Calculated properties

amorphous In-Zn-O with In:Zn = 1:5, In atom (bonded to 6 O at 2.10 to 2.39 Å), defect-free, quenched sample 2 by DFT-r2SCAN (remark: such values missed their lab check, which had only other elements; a learned potential made the glass) => quadrupole coupling C_Q of ¹¹⁵In 146 MHz, field-gradient asymmetry η 0.62
amorphous indium gallium zinc oxide with an atomic ratio of In:Ga:Zn = 1:1:4, In atom (with a share of the trapped electrons; neighbours O at 2.08, 2.13 and 2.14 Å; nearest metal In at 2.66 Å; 4.4 Å from the defect) at interstitial H (charge -1; as a hydroxyl; nearest metals Zn at 2.2 Å, Zn at 2.3 Å, In at 2.5 Å, Zn at 2.7 Å and Zn at 2.9 Å) by DFT-r2SCAN (remark: such values missed their lab check, which had only other elements; a learned potential made the glass; metals trap two of the electrons, and in HSE06 such forms are almost never as stable as charge +1; includes a lasting rearrangement of the glass) => quadrupole coupling C_Q of ¹¹⁵In -408 MHz, field-gradient asymmetry η 0.24
amorphous In-Zn-O with In:Zn = 1:3, In atom (bonded to 6 O at 2.11 to 2.38 Å), defect-free, quenched sample 2 by HSE06 on r2SCAN geometries (remark: such values missed their lab check, which had only other elements; a learned potential made the glass) => quadrupole coupling C_Q of ¹¹⁵In 239 MHz
amorphous In-Ga-Zn oxide (In:Ga:Zn = 5:1:3), In atom (bonded to 5 O at 2.02 to 2.28 Å), defect-free, quenched sample 4 by r2SCAN with semicore states (remark: such values missed their lab check, which had only other elements; a learned potential made the glass) => quadrupole coupling C_Q of ¹¹⁵In -170 MHz
a-InGaZnO4, In atom (bonded to 6 O; 3.64 Å from the defect) at an O vacancy holding one H (charge -1; as H on metal; the missing O was bonded to 2 In and 1 Zn; nearest metals In at 1.9 Å, Zn at 2.2 Å, In at 2.2 Å, Ga at 3.3 Å and Ga at 3.6 Å) by HSE06 on r2SCAN geometries (remark: such values missed their lab check, which had only other elements; a learned potential made the glass; it may ionize in a larger cell; metals trap two of the electrons, and in HSE06 such forms are almost never as stable as charge +1; includes a lasting rearrangement of the glass) => quadrupole coupling C_Q of ¹¹⁵In -212 MHz
amorphous In-Ga oxide (In:Ga = 3:1), In atom (bonded to 5 O; 3.41 Å from the defect) at an O vacancy (charge +2; the missing O was bonded to 1 In and 2 Ga; nearest metals Ga at 2.1 Å, In at 2.3 Å, Ga at 2.8 Å, In at 3.4 Å and Ga at 3.4 Å) by LAK on r2SCAN geometries (remark: such values missed their lab check, which had only other elements; a learned potential made the glass; includes a lasting rearrangement of the glass) => quadrupole coupling C_Q of ¹¹⁵In -142 MHz
amorphous indium gallium zinc oxide with an atomic ratio of In:Ga:Zn = 1:3:2, In atom (bonded to 6 O at 2.05 to 2.39 Å), defect-free, quenched sample 7 by LAK on r2SCAN geometries (remark: such values missed their lab check, which had only other elements; a learned potential made the glass) => quadrupole coupling C_Q of ¹¹⁵In 244 MHz
amorphous In-Zn-O with In:Zn = 1:2, In atom (bonded to 6 O; 3.22 Å from the defect) at interstitial H (charge -1; as H on metal; nearest metals Zn at 1.6 Å, In at 2.3 Å, In at 2.5 Å, Zn at 2.8 Å and In at 3.1 Å) by LAK on r2SCAN geometries (remark: such values missed their lab check, which had only other elements; a learned potential made the glass; the structure isn't a minimum in HSE06; usually not the lowest form at this charge; includes a lasting rearrangement of the glass) => quadrupole coupling C_Q of ¹¹⁵In 212 MHz
amorphous In-Zn-O with In:Zn = 5:1, In atom (bonded to 6 O; 3.03 Å from the defect) at interstitial H (charge +1; as a hydroxyl; nearest metals In at 2.5 Å, In at 2.6 Å, In at 2.7 Å, In at 2.9 Å and In at 3.0 Å) by LAK on r2SCAN geometries (remark: such values missed their lab check, which had only other elements; a learned potential made the glass) => quadrupole coupling C_Q of ¹¹⁵In 216 MHz
amorphous In-Ga oxide (In:Ga = 1:1), In atom (bonded to 5 O; 2.67 Å from the defect) at interstitial H (charge +1; as a hydroxyl; nearest metals Ga at 2.4 Å, In at 2.7 Å, Ga at 2.8 Å, In at 2.9 Å and In at 3.1 Å) by LAK on r2SCAN geometries (remark: such values missed their lab check, which had only other elements; a learned potential made the glass; includes a lasting rearrangement of the glass) => quadrupole coupling C_Q of ¹¹⁵In 216 MHz
amorphous In-Zn-O with In:Zn = 2:1, In atom (bonded to 6 O; 3.72 Å from the defect) at interstitial H (charge -1; as a hydroxyl; nearest metals In at 2.6 Å, Zn at 2.7 Å, In at 2.7 Å, In at 2.7 Å and Zn at 2.8 Å) by LAK on r2SCAN geometries (remark: such values missed their lab check, which had only other elements; a learned potential made the glass; it may ionize in a larger cell; metals trap two of the electrons, and in HSE06 such forms are almost never as stable as charge +1) => quadrupole coupling C_Q of ¹¹⁵In 258 MHz
amorphous indium gallium zinc oxide with an atomic ratio of In:Ga:Zn = 3:1:2, In atom (bonded to 6 O; 2.69 Å from the defect) at interstitial H (charge -1; as a hydroxyl; nearest metals Zn at 2.3 Å, In at 2.4 Å, In at 2.7 Å, In at 2.8 Å and In at 3.0 Å) by LAK on r2SCAN geometries (remark: such values missed their lab check, which had only other elements; a learned potential made the glass; metals trap two of the electrons, and in HSE06 such forms are almost never as stable as charge +1; includes a lasting rearrangement of the glass; the sign means little, as η is near 1) => quadrupole coupling C_Q of ¹¹⁵In -154 MHz
amorphous indium gallium zinc oxide with an atomic ratio of In:Ga:Zn = 4:1:1, In atom (bonded to 6 O; 3.10 Å from the defect) at interstitial H (charge +1; as a hydroxyl; nearest metals In at 2.5 Å, In at 2.6 Å, In at 2.8 Å, Ga at 3.1 Å and In at 3.1 Å) by LAK on r2SCAN geometries (remark: such values missed their lab check, which had only other elements; a learned potential made the glass) => quadrupole coupling C_Q of ¹¹⁵In -139 MHz
amorphous indium gallium zinc oxide with an atomic ratio of In:Ga:Zn = 2:2:1, In atom (with a share of the trapped electrons; neighbours O at 2.06, 2.14, 2.20 and 2.28 Å; nearest metal In at 2.74 Å; 3.97 Å from the defect) at interstitial H (charge -1; as a hydroxyl; nearest metals In at 2.6 Å, Ga at 2.7 Å, In at 2.8 Å, In at 2.9 Å and In at 2.9 Å) by HSE06 on r2SCAN geometries (remark: such values missed their lab check, which had only other elements; a learned potential made the glass; the structure isn't a minimum in HSE06; metals trap two of the electrons, and in HSE06 such forms are almost never as stable as charge +1; includes a lasting rearrangement of the glass; the sign means little, as η is near 1) => quadrupole coupling C_Q of ¹¹⁵In -118 MHz, field-gradient asymmetry η 0.92
amorphous indium gallium zinc oxide with an atomic ratio of In:Ga:Zn = 2:1:3, In atom (bonded to 6 O; to 5 O without the defect; 3.81 Å from the defect) at an O vacancy holding two H (charge 0; as two H on metals; the missing O was bonded to 1 In and 2 Zn; nearest metals Zn at 2.2 Å, In at 2.2 Å, Zn at 2.4 Å, In at 2.9 Å and Zn at 3.2 Å) by LAK on r2SCAN geometries (remark: such values missed their lab check, which had only other elements; a learned potential made the glass; the sign means little, as η is near 1) => quadrupole coupling C_Q of ¹¹⁵In 161 MHz
a-In2O3, In atom (bonded to 5 O; 3.95 Å from the defect) at an O vacancy holding one H (charge +1; as H on metal; the missing O was bonded to 3 In; nearest metals In at 2.1 Å, In at 2.3 Å, In at 3.1 Å, In at 3.7 Å and In at 3.9 Å) by LAK on r2SCAN geometries (remark: such values missed their lab check, which had only other elements; a learned potential made the glass; includes a lasting rearrangement of the glass) => quadrupole coupling C_Q of ¹¹⁵In 143 MHz